* Zr2Al (space group I4/mcm): DFT (r2SCAN) spectral reflectance R(λ) at 450 nm 51 %, spectral reflectance R(λ) at 550 nm 55 %, spectral reflectance R(λ) at 633 nm 51 %, spectral reflectance R(λ) at 650 nm 50 %
* orthorhombic BaSrY4O8 (space group Pmc2_1, #26): DFT (r2SCAN) average electron effective mass 0.78 mₑ
* orthorhombic Sc3CrC3 (space group Cmcm, #63): DFT (r2SCAN) elastic constant C44 80.3 GPa, elastic constant C55 64.0 GPa, elastic constant C66 92.3 GPa
* trigonal BaBiSbO6 (space group P-31c, #163): r2SCAN + SOC valence-band spin-splitting energy 0.00 meV, k-linear spin-splitting coefficient of the valence band 0.00 eV Å, conduction-band spin splitting 0.00 meV, conduction-band spin-splitting coefficient α 0.00 eV Å
* tetragonal LaSc2ZrO (space group P4/mmm, #123): DFT (r2SCAN) CIELAB lightness 81, color coordinate a* -1, CIELAB b* (+ yellow, − blue) 2, C*ab 3
* tetragonal MgZr2Cu2 (space group P4/mbm, #127): DFT (r2SCAN) CIELAB lightness 78, color coordinate a* 2, CIELAB b* (+ yellow, − blue) 1, C*ab 2
* monoclinic Ca2CuWO6 (space group P2_1/c, #14): r2SCAN+U magnitude of CQ(Cu) 121 MHz, position of the highest-frequency peak in the copper NQR spectrum 60.4 MHz, W-site Vzz 12.7 ×10²¹ V/m², quadrupole asymmetry parameter for tungsten 0.21
* tetragonal PaCl4F (space group I4/m, #87): r2SCAN+rVV10 volume per atom 27.7 A^3/atom